First-principles data

Calculations on Al1 Cu4 Y1 in F-43m with PET-MAD-S 1.6 (machine-learned potential) yield a polycrystalline shear modulus in the Voigt-Reuss-Hill approximation of 44.54 GPa, an E_VRH of 116.7 GPa, an elastic modulus C11 of 141.6 GPa, an elastic modulus C12 of 83.14 GPa, an elastic modulus C44 of 59.09 GPa and a polycrystalline Poisson's ratio ν (Hill average) of 0.310.
With PET-OMat-S (machine-learned potential), we obtain for As1 Ca4 N1 Te1 in Cmcm a polycrystalline shear modulus in the Voigt-Reuss-Hill approximation of 33.79 GPa, an E_VRH of 82.56 GPa, a polycrystalline Poisson's ratio ν (Hill average) of 0.222, an isotropic aggregate VP of 5.142 km s⁻¹, a polycrystalline transverse sound velocity of 3.075 km s⁻¹ and a θD^el of 346.4 K.
Calculations on C4 Mo1 Ti6 Zr1 in R3m with SevenNet-l3i5 (machine-learned potential) yield a polycrystalline shear modulus in the Voigt-Reuss-Hill approximation of 59.06 GPa, an E_VRH of 153.9 GPa, an elastic modulus C11 of 208.1 GPa, an elastic modulus C12 of 97.10 GPa, an elastic modulus C13 of 82.13 GPa and an elastic modulus C33 of 231.7 GPa.
With SevenNet-l3i5 (machine-learned potential), we obtain for Ag2 Cd1 S2 Se2 Sn1 in Fmm2 a polycrystalline shear modulus in the Voigt-Reuss-Hill approximation of 12.69 GPa, an E_VRH of 34.88 GPa, a polycrystalline Poisson's ratio ν (Hill average) of 0.374, an isotropic aggregate VP of 3.510 km s⁻¹, a polycrystalline transverse sound velocity of 1.575 km s⁻¹ and a θD^el of 176.0 K.
Calculations on Al4 As4 In1 N1 in Imm2 with MACE-MPA-0 (machine-learned potential) yield a polycrystalline shear modulus in the Voigt-Reuss-Hill approximation of 29.64 GPa, an E_VRH of 79.31 GPa, a polycrystalline Poisson's ratio ν (Hill average) of 0.338, a HV (empirical estimate) of 4.476 GPa, an isotropic aggregate VP of 5.353 km s⁻¹ and a polycrystalline transverse sound velocity of 2.648 km s⁻¹.
Calculations on Hf2Mo2C3N in Pmmm with PET-OMAD-S (machine-learned potential) yield a polycrystalline shear modulus in the Voigt-Reuss-Hill approximation of 151.2 GPa, an E_VRH of 381.4 GPa, a polycrystalline Poisson's ratio ν (Hill average) of 0.262, an isotropic aggregate VP of 6.472 km s⁻¹, a polycrystalline transverse sound velocity of 3.676 km s⁻¹ and a θD^el of 545.2 K.
With SevenNet-l3i5 (machine-learned potential), we obtain for Ir1 Rb1 Se2 in R3m a polycrystalline shear modulus in the Voigt-Reuss-Hill approximation of 23.82 GPa, an E_VRH of 62.90 GPa, an elastic modulus C11 of 95.92 GPa, an elastic modulus C12 of 40.45 GPa, an elastic modulus C13 of 39.74 GPa and an elastic modulus C33 of 93.82 GPa.
With MACE-MPA-0 (machine-learned potential), we obtain for TiNbZn in Imm2 (remark: doubtful: it relaxed to a cell whose proportions differ from the given one's by over 8%) a polycrystalline shear modulus in the Voigt-Reuss-Hill approximation of 44.87 GPa, an E_VRH of 120.7 GPa, a polycrystalline Poisson's ratio ν (Hill average) of 0.345, an isotropic aggregate VP of 5.258 km s⁻¹, a polycrystalline transverse sound velocity of 2.560 km s⁻¹ and a θD^el of 335.2 K.
With PET-OMat-S (machine-learned potential), we obtain for Mo2 Ta3 in I4/mmm a polycrystalline shear modulus in the Voigt-Reuss-Hill approximation of 55.95 GPa, an E_VRH of 154.4 GPa, an elastic modulus C11 of 328.4 GPa, an elastic modulus C12 of 156.5 GPa, an elastic modulus C13 of 158.4 GPa and an elastic modulus C33 of 328.0 GPa.
Calculations on InGaSeTe in P3m1 with rVV10 yield a polycrystalline shear modulus in the Voigt-Reuss-Hill approximation of 13.08 GPa, an E_VRH of 33.74 GPa, an elastic modulus C11 of 60.10 GPa, an elastic modulus C12 of 19.37 GPa, an elastic modulus C13 of 12.41 GPa and an elastic modulus C33 of 39.07 GPa.
With PET-OMat-S+D3(BJ) (machine-learned potential), we obtain for YLiSe2 in P-3m1 a polycrystalline shear modulus in the Voigt-Reuss-Hill approximation of 29.66 GPa, an E_VRH of 72.69 GPa, an elastic modulus C11 of 99.09 GPa, an elastic modulus C12 of 29.77 GPa, an elastic modulus C13 of 14.25 GPa and an elastic modulus C33 of 85.90 GPa.
With EAM (force field), we obtain for Pd3 Pt5 in Amm2 a polycrystalline shear modulus in the Voigt-Reuss-Hill approximation of 61.07 GPa, an E_VRH of 170.1 GPa, a maximum zone-centre vibrational frequency of the computational cell of 208.6 cm⁻¹, a polycrystalline Poisson's ratio ν (Hill average) of 0.392, an isotropic aggregate VP of 4.378 km s⁻¹ and a polycrystalline transverse sound velocity of 1.844 km s⁻¹.
Calculations on ordered Ag₂Si₀.₅Ge₀.₅Se₃ in Cm with PBEsol yield a polycrystalline shear modulus in the Voigt-Reuss-Hill approximation of 13.63 GPa, an E_VRH of 37.83 GPa, a polycrystalline Poisson's ratio ν (Hill average) of 0.388, an isotropic aggregate VP of 3.619 km s⁻¹, a polycrystalline transverse sound velocity of 1.550 km s⁻¹ and a θD^el of 179.5 K.
With PET-MAD-S 1.6 (machine-learned potential), we obtain for Sn3Ge3S3TeSe2 in Cm a polycrystalline shear modulus in the Voigt-Reuss-Hill approximation of 18.39 GPa, an E_VRH of 44.90 GPa, a maximum zone-centre vibrational frequency of the computational cell of 225.2 cm⁻¹, a ΔH_mix relative to SnGeSTe (R3m) and SnGeSSe (R3m) of -0.482 meV per atom, a polycrystalline Poisson's ratio ν (Hill average) of 0.221 and an isotropic aggregate VP of 3.171 km s⁻¹.
With PET-OMat-S (machine-learned potential), we obtain for BaSr3Al8 in P3m1 a polycrystalline shear modulus in the Voigt-Reuss-Hill approximation of 33.09 GPa, an E_VRH of 79.26 GPa, an elastic modulus C11 of 94.98 GPa, an elastic modulus C12 of 13.39 GPa, an elastic modulus C13 of 23.18 GPa and an elastic modulus C33 of 83.57 GPa.
Calculations on ordered HgSe₀.₂₅Te₀.₇₅ in Amm2 with Stillinger-Weber (force field) yield a polycrystalline shear modulus in the Voigt-Reuss-Hill approximation of 15.22 GPa, an E_VRH of 40.96 GPa, a polycrystalline Poisson's ratio ν (Hill average) of 0.346, an isotropic aggregate VP of 2.819 km s⁻¹, a polycrystalline transverse sound velocity of 1.368 km s⁻¹ and a θD^el of 143.7 K.
With PET-OMat-S (machine-learned potential), we obtain for Hf1 N2 Sc1 in P6₃/mmc a polycrystalline shear modulus in the Voigt-Reuss-Hill approximation of 144.8 GPa, an E_VRH of 353.9 GPa, a relative total energy (P4/mmm phase taken as zero) of 61.49 meV per atom, a polycrystalline Poisson's ratio ν (Hill average) of 0.222, an isotropic aggregate VP of 6.725 km s⁻¹ and a polycrystalline transverse sound velocity of 4.022 km s⁻¹.
With PET-OMAD-S (machine-learned potential), we obtain for Nb6C3N2 in C2/m a polycrystalline shear modulus in the Voigt-Reuss-Hill approximation of 130.0 GPa, an E_VRH of 332.2 GPa, a polycrystalline Poisson's ratio ν (Hill average) of 0.278, an isotropic aggregate VP of 7.255 km s⁻¹, a polycrystalline transverse sound velocity of 4.027 km s⁻¹ and a θD^el of 588.2 K.
With PET-MAD-S 1.6 (machine-learned potential), we obtain for C1 Sc1 Te1 Y1 in P-3m1 a polycrystalline shear modulus in the Voigt-Reuss-Hill approximation of 69.81 GPa, an E_VRH of 166.3 GPa, an elastic modulus C11 of 175.2 GPa, an elastic modulus C12 of 40.21 GPa, an elastic modulus C13 of 47.33 GPa and an elastic modulus C33 of 188.0 GPa.
With r2SCAN, we obtain for Cl4 Fr2 I1 Na3 in Cm a polycrystalline shear modulus in the Voigt-Reuss-Hill approximation of 6.28 GPa, an E_VRH of 16.55 GPa, a ΔH_mix relative to Fr₂Na₃I₅ (C2/m) and Fr₂Na₃Cl₅ (C2/m) of 16.70 meV per atom, a polycrystalline Poisson's ratio ν (Hill average) of 0.318, an isotropic aggregate VP of 2.489 km s⁻¹ and a polycrystalline transverse sound velocity of 1.287 km s⁻¹.
Calculations on Cu1 In1 Ir1 Zr1 in F-43m with PET-MAD-S 1.6 (machine-learned potential) yield a polycrystalline shear modulus in the Voigt-Reuss-Hill approximation of 42.92 GPa, an E_VRH of 117.1 GPa, an elastic modulus C11 of 174.7 GPa, an elastic modulus C12 of 128.6 GPa, an elastic modulus C44 of 64.95 GPa and a polycrystalline Poisson's ratio ν (Hill average) of 0.364.
With PBEsol, we obtain for C2 Ga1 O6 Rb1 in R-3 a polycrystalline shear modulus in the Voigt-Reuss-Hill approximation of 29.92 GPa, an E_VRH of 77.14 GPa, an elastic modulus C11 of 150.4 GPa, an elastic modulus C12 of 38.80 GPa and an elastic modulus C13 of 36.76 GPa.
With PET-OMat-S (machine-learned potential), we obtain for HfTaNbC3 in P4mm a polycrystalline shear modulus in the Voigt-Reuss-Hill approximation of 174.2 GPa, an E_VRH of 431.2 GPa, an elastic modulus C11 of 501.0 GPa, an elastic modulus C12 of 200.9 GPa, an elastic modulus C13 of 119.4 GPa and an elastic modulus C33 of 585.1 GPa.
With PET-OMAD-S (machine-learned potential), we obtain for Cu4 Mg1 Pt1 in F-43m a polycrystalline shear modulus in the Voigt-Reuss-Hill approximation of 58.30 GPa, an E_VRH of 154.6 GPa, an elastic modulus C11 of 212.2 GPa, an elastic modulus C12 of 115.4 GPa, an elastic modulus C44 of 66.06 GPa and a polycrystalline Poisson's ratio ν (Hill average) of 0.326.